First-principles data

## α-cristobalite SiO2(101) surface with 4.9 single silanol groups per nm², C atom (bonded to 2 H, C and Al; C-C 1.54 Å, C-Al 1.98 Å) of intact adsorbed Al(iBu)3, coverage 0.61 × 10¹⁴ cm⁻²
PBEsol ΔSCF on r2SCAN+rVV10 geometries results
remark: its lab check passed, but had no case like this
C 1s BE (vs. E_vac of the adsorbate-free surface, one-point calibration to experiment): 288.10 eV